Simulation summary

According to BLYP, CaCd2GeSi [I4mm] has an enthalpy of formation of -0.1 eV atom⁻¹.
At the PBEsol level, Ti5CuAl4 [P4/mmm] shows an electronic density of states near the Fermi level (within about 0.2 eV) of 0.848 states/eV per atom, a polycrystalline shear modulus in the Voigt-Reuss-Hill approximation of 68.91 GPa, a polycrystalline Young's modulus (Hill) of 174.4 GPa, a C11 of 198.3 GPa, a C12 of 72.30 GPa and a C13 of 99.62 GPa.
At the rVV10 level, FeAsS4 [C2/m] (remark: not the ground state; without LO-TO splitting) shows a highest phonon wavenumber at q = 0 (without LO–TO splitting) of 334 1/cm.
At the LDA level, YAl2 [P6/mmm] (under biaxial strain of +1% in the (0001) plane) shows a frequency of the lowest Γ-point optical mode (negative values denote imaginary frequencies) of 156.3 1/cm.